formula & system & functional & remark & equilibrium charge state for EF = E_VBM of a-Si3N4 [e] & q(EF = E_CBM), a-Si3N4 [e] \\
\hline
N vacancy near the interface, SiO2 on Si3N4 & 4.6 Å from interface 1 in a-Si3N4, coordinated by 3 Si & HISS & one site in one model; shallow levels aren't counted & 2 & -3 \\